Within PET-OMat-S (machine-learned potential), BaSrH3Cl (space group C2/m) is found to have a mean atomic volume of 19.2 Å3/atom.
TiPtS2Se2 (space group P3m1) was studied in HSE06+D3(BJ), where its mean atomic volume equals 19.2 Å3/atom.
Sn3SiGe3C3 (space group Cm) was studied in HSE06, where its mean atomic volume equals 17.4 Å3/atom.
NiCu3 (space group Pm-3m) was studied in HSE12s, where its mean atomic volume equals 11.6 Å3/atom.
Within r2SCAN, Ta2VCN2 (space group Pm) is found to have a mean atomic volume of 10.9 Å3/atom.
Ga2B2N3Sb (space group R3m) was studied in PBEsol, where its mean atomic volume equals 11.6 Å3/atom.
Ru2CuAg (space group Pmmm) was studied in PBEsol, where its mean atomic volume equals 13.9 Å3/atom.
Within PET-OMat-S (machine-learned potential), HfNi2Si2 (space group I4/mmm) is found to have a mean atomic volume of 13.5 Å3/atom.